Computed values

We ran DD-PBE0 on HSE06 geometries on a tungsten atom occupying a hafnium lattice site neighboring a lanthanum atom occupying a hafnium lattice site in m-hafnium oxide (charge 0, spin 1/2, about C1 symmetry, nucleus: Hf with 7 O at 2.04 to 2.22 Å, 3.38 Å from the atom with the most spin) (remark: hardly checked against measurements for such a metal; the isotropic part lacks core polarization) and found that its ¹⁷⁷Hf Fermi contact hyperfine interaction is 25.5 MHz and its axial part (A∥ − A_iso)/2 of the ¹⁷⁷Hf hyperfine tensor is 0.84 MHz. When a nitrogen atom occupying an oxygen lattice site neighboring a fluorine atom occupying an oxygen lattice site in HZO (Pc) (polar orthorhombic phase, Hf and Zr in alternate (001) planes, charge -1, spin 1/2, on the O site with 1 Hf and 2 Zr at a mean 2.11 Å and the O site with 2 Hf and 2 Zr at a mean 2.19 Å, about C1 symmetry, nucleus: Hf with 7 O at 2.06 to 2.23 Å, 3.38 Å from the atom with the most spin) is calculated with HSE06 (remark: hardly checked against measurements for such a metal; the isotropic part lacks core polarization), the ¹⁷⁷Hf Fermi contact hyperfine interaction is 25.4 MHz and the axial part (A∥ − A_iso)/2 of the ¹⁷⁷Hf hyperfine tensor is -0.84 MHz.